DFT results

hydroxylated monoclinic HfO2(-111), with 2.3 terminal OH and 2.3 bridging OH per nm², surface Hf atom (bonded to 6 O, and to N of the adsorbate; 1.8 Å below the adsorbate-free surface's top heavy atom) beside intact adsorbed NH3, coverage 0.76 per nm²
functional: HSE06 ΔSCF on r2SCAN+rVV10 geometries
remark: its lab check passed, but had no case like this; its calibration, in a metal, may not carry over; less sure for a transition metal in a compound
core-level Hf 4f7/2 binding energy (from the vacuum level of the adsorbate-free surface, calibrated to one measured line): 21.44 eV

gaseous Ti(NMe2)3⁻, triplet, anion of: tris(dimethylamido)titanium
functional: B2GP-PLYP-D3(BJ)//ωB97X-D3(BJ)
remark: the singlet is spin-contaminated, so the true gap may differ much; a ground state's spin is unsure
electronic energy of the singlet relative to the triplet: 0.21 eV

gas-phase abstraction Ru(Me-amd)2(CO)2 + H → Ru(CH3NC(CH3)NCH2)(Me-amd)(CO)2 + H2, Me-amd: N,N'-dimethylacetamidinate
functional: transition-state theory with Eckart tunneling on r2SCAN-D4//ωB97X-D3(BJ)
remark: not checked against measurements
log10 of the rate constant in cm³ molecule⁻¹ s⁻¹ (100 °C, high-pressure limit): -8.8
log10 of the rate constant in cm³ molecule⁻¹ s⁻¹ (200 °C, high-pressure limit): -9.0
log10 of the rate constant in cm³ molecule⁻¹ s⁻¹ (300 °C, high-pressure limit): -9.3
log10 of the rate constant in cm³ molecule⁻¹ s⁻¹ (400 °C, high-pressure limit): -9.4

clean amorphous InGaZnO4, C atom (bonded to H, 2 C and Mg; one of 2 alike) of intact adsorbed MgCp2, surface coverage 0.86 nm⁻²
functional: HSE06 ΔSCF on r2SCAN+rVV10 geometries
remark: not checked against measurements; one small patch, and a learned potential made the glass; partly dissociated, with a bond stretched by over 18%; at best metastable, as a reacted form is lower
core-level C 1s binding-energy shift (relative to C bonded to H, 2 C and Mg in gaseous MgCp2): -0.38 eV

interstitial-type O defect near the boundary of a SiO2 layer on Si3N4, 3.2 Å into the amorphous Si3N4 from interface 1, bonded to 2 Si at charge 0, bonded to 2 Si at charge -2, Fermi level at the VBM of amorphous Si3N4, against O2 molecules
functional: r2SCAN
remark: one site in one model; not checked against measurements
formation energy (charge 0): -3.33 eV

SiCl4 adsorbed on α-quartz SiO2(10-10) with 7.6 vicinal silanols per nm², 0.76 intact molecules per nm²
functional: CCSD(T)-corrected RPA+rSE//r2SCAN+rVV10
remark: not checked against measurements
adsorption energy (negative if bound): -0.33 eV

bare Si(100), with buckled dimers (p(2×2)), etch step (*Si)2(*SiBr)SiBr → (*Si)2SiBr2 + *Si (Br moving from its neighbour; once the site has reacted with 1 Br2), 1.18 nm² cell
functional: r2SCAN+rVV10
zero-point correction to the activation barrier: -0.04 eV

cleavage of hydrogen from surface-bound CCHC, with CCC and H both staying adsorbed, on Al3Ta(110) terminated by aluminum
functional: harmonic transition-state theory on RPBE//rev-vdW-DF2
log10 of the forward rate constant in s⁻¹ (200 °C): -1.1
log10 of the forward rate constant in s⁻¹ (300 °C): 1.4
log10 of the forward rate constant in s⁻¹ (400 °C): 3.2
log10 of the backward rate constant in s⁻¹ (300 °C, per site at unit coverages): 1.5

BN (F-43m), interstitial H, charge 0, spin 1/2, about C3v symmetry, nucleus: B with 4 N at 1.52 to 1.57 Å, 3.04 Å from the atom with the most spin, mean of 3 alike
functional: r2SCAN on HSE06 geometries
remark: in a test radical the isotropic part was over 25% off the all-electron value
isotropic ¹¹B hyperfine coupling a: -4.31 MHz
axial ¹¹B hyperfine coupling b (A∥ = a + 2b): 1.03 MHz

IrSi (iridium monosilicide) (Pnma, no. 62), free-standing (100) slab, 0.83 nm thick,, slab of 9 atomic planes cleaved to leave Si 1.00 Å above the underlying Ir plane on each face, conduction along [010] at 300 K
functional: r2SCAN
remark: not checked against measurements
ballistic conductance per width (Fermi level shifted by -0.2 eV): 7.42 G₀/nm
ballistic conductance per width (Fermi level shifted by -0.1 eV): 6.72 G₀/nm
ballistic conductance per width (Fermi level shifted by +0.1 eV): 5.98 G₀/nm
ballistic conductance per width (Fermi level shifted by +0.2 eV): 5.71 G₀/nm

Ru(0001) surface reaction H* + AlCl* → HCl* + Al*
functional: RPBE//rev-vdW-DF2
remark: this method puts whole depositions too far uphill
reaction energy (each species adsorbed separately): 2.38 eV

GaN (gallium nitride), H_i
functional: DD-RSH-CAM
remark: this method missed its lab check
transition level above valence band (+1/-1): 3.25 eV
transition level below conduction band (+1/-1): 0.39 eV

gaseous In(OMe)
functional: PBE0-D3(BJ)
In-O distance (centre to ligand): 2.004 Å
intrinsic atomic orbital charge on the central In: 0.51 e
Bader charge on the central In: 0.71 e

self-trapped holes (a peroxide at charge +2) in amorphous In-Ga-Zn oxide (In:Ga:Zn = 1:2:1), on atoms within a few Å of an O site at the top of the valence band, originally bonded to Zn at 1.89 Å, Zn at 1.92 Å, Zn at 1.94 Å
functional: HSE06
remark: a learned potential made the glass; not checked against measurements, and a related check on crystals missed; a single hole may be bound too weakly; one site in one model
transition level below conduction band (+1/0): 2.61 eV
transition level above valence band (+1/0): 0.20 eV

wurtzite AlN co-doped with Mg (16.7% of cation sites) and Ta (8.33% of cation sites), (0001) film, +3% biaxial strain, one Al36Mg8Ta4N48 SQS
functional: r2SCAN+rVV10
remark: not checked against measurements
longitudinal sound speed along c at open circuit: 8.25 km/s

argutite (germanium dioxide), Zn_Ge, charge-state-specific ground-state geometry
functional: r2SCAN
remark: the supercell may bias an open shell's anisotropy; not checked against measurements
lowest principal value of the elastic dipole (positive if it expands the crystal) (charge -1, Fermi level at the valence band top): 4.6 eV
middle principal value of the elastic dipole (positive if it expands the crystal) (charge -1, Fermi level at the valence band top): 6.7 eV
highest principal value of the elastic dipole (positive if it expands the crystal) (charge -1, Fermi level at the valence band top): 12.6 eV

pristine Mo(110), surface Mo atom (bonded to H and 10 Mo; level with the adsorbate-free surface's top heavy atom; one of 2 alike) beside reacted PhSH (split into C6H5S (on Mo) and H (on Mo)), surface coverage 0.89 nm⁻²
functional: r2SCAN ΔSCF on r2SCAN+rVV10 geometries
remark: its lab check passed, but had no case like this; other products may be lower
core-level Mo 3d5/2 binding energy (from the Fermi level, calibrated to one measured line): 227.75 eV
core-level Mo 3d5/2 binding-energy shift (relative to the substrate's own line): -0.15 eV
initial-state part of the Mo 3d5/2 shift (relative to the substrate's own line): -0.03 eV
final-state (screening) part of the Mo 3d5/2 shift (relative to the substrate's own line): -0.12 eV

a free-standing (112) film of 6 cation layers cut from anatase (I41/amd) TiO2, with 2 H2O taken up on each face per 29 Å² cell
functional: r2SCAN+rVV10
remark: not checked against measurements; sensitive to the arrangement of H; the k-mesh can miss a band edge
ionisation energy (mean of both faces): 6.61 eV
electron affinity (mean of both faces): 3.91 eV
theoretical band gap (counting any surface states): 2.70 eV

F-atom loss on electron ionization of gaseous C2F5Cl (products: CF3CFCl⁺ + F + 2 e⁻), parent molecule: chloropentafluoroethane
functional: r2SCAN-D4//ωB97X-D3(BJ)
thermochemical threshold energy at 0 K: 13.80 eV

indium gallium oxide (amorphous, 1 In per 5 Ga), Ga atom (bonded to 4 O; 3.99 Å from the defect) at interstitial H (charge -1; as a hydroxyl; nearest metals Ga at 2.6 Å, Ga at 2.6 Å, In at 2.8 Å, Ga at 3.1 Å and Ga at 3.1 Å)
functional: LAK on r2SCAN geometries
remark: such values missed their lab check; a learned potential made the glass; metals trap two of the electrons, and in HSE06 such forms are almost never as stable as charge +1
quadrupole coupling C_Q of ⁷¹Ga: 16.3 MHz

bare Cu(111) against SiOCH (modelled by methylated amorphous SiO2 with 2.8 Si-CH3 and 1.4 OH per nm²), initial uptake of RuO4 after the inhibitor 1,3-dimethylimidazol-2-ylidene (100 Pa; a full layer wherever it stays), precursor pressure of 10 Pa
functional: transition-state theory on rev-vdW-DF2//r2SCAN+rVV10 (no better than guessing on published processes)
remark: this method missed its lab check on sticking probabilities; first steps on ideal surfaces, not a film's selectivity; one patch of a glass that a learned potential made; the slab may have a lower form; this approach missed its lab check on selectivity; uptake on Cu(111) may be too high; uptake on SiOCH may be too low
log10 of the uptake rate on Cu(111) over that on SiOCH (150 °C): 13.8
log10 of the uptake rate on Cu(111) over that on SiOCH (250 °C): 11.9
log10 of the uptake rate on Cu(111) over that on SiOCH (350 °C): 10.6

aqueous conversion of [Fe(C2H5NO2)(OH)(H2O)4]²⁺ (octahedral, sextet, ligand bound by 1 carboxyl O, protonated at amine N) to [Fe(C2H4NO2)(H2O)4]²⁺ (octahedral, sextet, ligand bound by 1 amine N and 1 carboxyl O), balanced by liquid water; ligand, in any protonation state: glycinate
functional: PBE0-D3(BJ)/SMD//B3LYP-D4 with no outer waters
remark: not checked against measurements
standard Gibbs energy change at 25 °C: 11.3 kJ/mol

aqueous cleavage of the Si-Si bond of SiH(OH)-SiH2 in the ring SiH(OH)(SiH2)4 (a cluster model of amorphous silicon) by OH⁻, direct reaction in 1 M etchant without forming an adduct, 3 extra explicit solvent waters
functional: ωB97M-V/C-PCM//B3LYP-D4
remark: this method missed its lab check
Gibbs energy of the reactant complex relative to the separated reactants (25 °C): -16.9 kJ/mol
Gibbs energy of the first transition state relative to the separated reactants (Si-O forms, Si-Si breaks and H transfer, 25 °C): 59.0 kJ/mol
Gibbs energy of the intermediate relative to the separated reactants (with the bond broken and a new group on the center, 25 °C): -37.9 kJ/mol
Gibbs energy of the second transition state relative to the separated reactants (H transfer, 25 °C): -25.3 kJ/mol
Gibbs energy of the product complex relative to the separated reactants (25 °C): -111.1 kJ/mol

hydroxylated wurtzite ZnO(0001), with 5.6 bridging OH per nm², after adsorbing 1.8 HF per nm², removal of one surface atom as ZnF2(g), 1.08 nm² cell
functional: r2SCAN+rVV10
remark: not checked against measurements; a rebuilt layer, which a real surface needn't reach; an upper bound; the polar slab has an unscreened field
removal energy (at the easiest site found, with any ligands taken from the surface): 5.02 eV